Calculated properties

a-Si3N4 slab terminated by NH2 (4.3 nm⁻²) and NH (4.3 nm⁻²), reaction N-H* + SiMe3(NMe2) → N-SiMe3* + HNMe2 (SiMe3(NMe2) = (dimethylamino)trimethylsilane), 1.16 nm² periodic slab, gas held at 10 Pa by transition-state theory on rev-vdW-DF2//r2SCAN+rVV10 (remark: this method missed its lab check on sticking probabilities; its edge-sharing tetrahedra may be unusually reactive; one patch of a glass that a learned potential made; the slab has a lower form) => log10 of the net rate per site in s⁻¹, ignoring competing reactions (150 °C) -11.1, log10 of the net rate per site in s⁻¹, ignoring competing reactions (250 °C) -9.4, log10 of the net rate per site in s⁻¹, ignoring competing reactions (350 °C) -8.2, log10 of the net rate per site in s⁻¹, ignoring competing reactions (450 °C) -7.4
MoSi2(10-11) surface reaction MoOBr4* → MoBr4* + O* (hexagonal crystal structure, Si-terminated slab) by harmonic transition-state theory on optB88-vdW//rev-vdW-DF2 (remark: the same calculation in rev-vdW-DF2 missed its lab check on barriers; the surface itself rearranges; only an estimate, as no saddle converged; further bonds break past the saddle) => log10 of the forward rate constant in s⁻¹ (200 °C) 7.9, log10 of the forward rate constant in s⁻¹ (300 °C) 8.8, log10 of the forward rate constant in s⁻¹ (400 °C) 9.5, log10 of the backward rate constant in s⁻¹ (300 °C, per site at unit coverages) 4.0
rhombohedral YOF (R-3m), Zn on Y's site by r2SCAN with HSE06 band edges (remark: this method missed its lab check on levels) => zero phonon line (electron capture at charge 0) 5.46 eV, relaxation energy (electron capture at charge 0) 1.06 eV, mean phonon energy (electron capture at charge 0) 53 meV, lower bound on the Huang Rhys factor (electron capture at charge 0) 20.0, classical barrier to nonradiative capture (electron capture at charge 0) 4.56 eV, emission width at 300 K (electron capture at charge 0) 0.63 eV
hydroxylated monoclinic HfO2(-111), with 2.3 terminal OH and 2.3 bridging OH per nm², N atom (in C6H17HfN2; bonded to 2 C and Hf) of the adsorbed product of the step O-Hf(NEtMe)3* → O-HfH(NEtMe)2* + MeN=CHMe (earlier: Hf(NEtMe)4 binds at O-H and loses NEtMe as HNEtMe), coverage 0.76 per nm² by PBEsol ΔSCF on r2SCAN+rVV10 geometries (remark: not checked against measurements; the product may have lower forms) => core-level N 1s binding-energy shift (relative to N bonded to 2 C and Hf in gaseous Hf(NEtMe)4) -0.25 eV
WAlB (Cmcm), averaged over orientations, single crystal with fully diffuse surfaces by r2SCAN + SOC + a Boltzmann size-effect model (remark: not checked against measurements; its bulk resistivity comes from a calculation that missed its lab check) => thin-film resistivity at 295 K (5 nm thick) 73.6 μΩ cm, thin-film resistivity at 295 K (10 nm thick) 55.4 μΩ cm, thin-film resistivity at 295 K (20 nm thick) 45.5 μΩ cm, thin-film resistivity at 295 K (50 nm thick) 39.4 μΩ cm
H-passivated Si(110) surface with one H bonded to each top-layer Si, cell's unreacted Si-H bonds (7, held in place) around the step Si-H* + MoO2Cl2 → Si-MoO2Cl* + HCl, cell area 1.3 nm² by PBEsol Born charges (remark: not checked against measurements; the product may have lower forms; rough, from few k-points) => summed infrared intensity of their stretches (after the step, field normal to the surface) 26 km/mol
the gas-phase reaction Si(CH3)3(OCH3) + Si(OOH)(OSiH3)3 → Si(CH3)3(OOSi(OSiH3)3) + CH3OH, second reactant: a molecular model of a hydroperoxide; surface modeled: silica by r2SCAN-D4//ωB97X-D3(BJ) (remark: not checked against measurements) => reaction enthalpy at 298 K -11.4 kJ/mol
In9 Ni4 Y11 (Cmmm), after r2SCAN structural relaxation, unit cell with c < a < b by LAK => product ρλ of resistivity and mean free path (constant mean free path, along a) 45.7 ×10⁻¹⁶ Ω m², product ρλ of resistivity and mean free path (constant mean free path, along b) 64.1 ×10⁻¹⁶ Ω m², product ρλ of resistivity and mean free path (constant mean free path, along c) 14.4 ×10⁻¹⁶ Ω m², product ρλ of resistivity and mean free path (constant mean free path, from the conductivity's mean over directions) 28.1 ×10⁻¹⁶ Ω m²
dititanium nitride (Ti2N) (P42/mnm), vacancy-assisted Cu migration, replacing titanium, with a titanium-site vacancy as its partner by DFT-r2SCAN => magnetic moment of Cu (in the lowest state) 0.0 μB, relaxation volume (in the lowest state) -4.8 Å³, shortest Cu-N distance (in the lowest state) 2.03 Å
the gas-phase reaction RuCp2 + Si(NH2)4 → Ru(NHSi(NH2)3)Cp + CpH, second reactant: a molecular model of an amino group; surface modeled: silicon nitride by ωB97X-D3(BJ) (remark: another of the model's groups binds in the highest saddle, which may lie too low) => activation entropy at 298 K and 1 bar (from separated reactants, singlet path) -164.8 J/(mol K), zero-point contribution to the activation enthalpy (from separated reactants, singlet path) -8.6 kJ/mol
dissociation of gaseous GaBr3(CO) into GaBr3 and CO by PBE0-D3(BJ)//ωB97X-D3(BJ) (remark: not checked against measurements) => bond dissociation energy at 0 K 0.30 eV
amorphous oxide with a metal composition of In:Ga:Zn = 10:1:1, In atom (bonded to 6 O; 3.54 Å from the defect) at an O vacancy (charge +2; the missing O was bonded to 4 In; nearest metals In at 2.3 Å, In at 2.4 Å, In at 2.4 Å, In at 2.8 Å and In at 3.4 Å) by HSE06 on r2SCAN geometries (remark: such values missed their lab check, which had only other elements; a learned potential made the glass; the sign means little, as η is near 1) => quadrupole coupling C_Q of ¹¹⁵In -121 MHz